Calculated properties

| Crystal | Symmetry | System | Theory | Remark | Result |
|---|---|---|---|---|---|
| La₃CuZrS₇ | P6₃ | - | PET-OMat-S (machine-learned potential) | - | formation energy from the elements -1.80 eV atom⁻¹ |
| LiIrPb₂O₆ | R3 | - | MACE-MPA-0 (machine-learned potential) | doubtful: it relaxed to a cell whose proportions differ from the given one's by over 8% | elastic stiffness constant C44 22.94 GPa; polycrystalline Poisson's ratio ν (Hill average) 0.252; longitudinal wave velocity of the polycrystalline aggregate 3.098 km/s; polycrystalline shear wave velocity 1.785 km/s; ΘD (elastic) 242.5 K |
| Pb3SnTe4 | C2/m | -0.5% biaxial strain in the (001) plane | GFN1-xTB (tight binding) | - | V/N 28.7 Å³/atom |
| BaAs₃ | P2₁/c | - | r²SCAN | doubtful | directional harmonic mean hole mass ⟨1/mh*⟩⁻¹ 0.963 m0 |
| Ir₂CoPdSi₂ | P3m1 | biaxial ε∥ = -3%, (0001) plane | HSEsol | - | density of states within about 0.4 eV of the Fermi energy 0.275 states/eV per atom; spin polarization ratio near the Fermi energy -16.66 %; maximum atom-resolved spin moment 2.105 μ_B |
| Pb₃STeSe | C2/m | under biaxial strain of +2.4% in the (100) plane, other dimensions fixed | AM05 | - | average electron effective mass 0.14 m0 |
| C₈H₈OS₂ | P1̄ | biaxial ε∥ = +1%, (001) plane | LDA | - | computed minimum direct energy gap 2.087 eV |
| Mg₂Y₃ | P4/mmm | - | MEAM (force field) | - | elastic stiffness constant C44 29.59 GPa; polycrystalline Poisson's ratio ν (Hill average) 0.294; longitudinal wave velocity of the polycrystalline aggregate 4.411 km/s; polycrystalline shear wave velocity 2.380 km/s; ΘD (elastic) 260.8 K |
| ZnGe3C2 | P3m1 | - | SG4 | - | formation energy from the elements 0.78 eV atom⁻¹ |
| Sc₂O₃ | C2/m | +1.2% [001]/[010] shear strain | SOGGA11 | doubtful | average electron effective mass 3.02 m0 |
| SrCd₂Pt | Cmcm | - | r2SCAN+SOC | doubtful: it includes the strain energy of another functional's geometry | formation energy from the elements -0.58 eV atom⁻¹ |
| HfTaO₄ | P4/nmm | at a pressure of 5 GPa | r²SCAN | - | V/N 10.3 Å³/atom |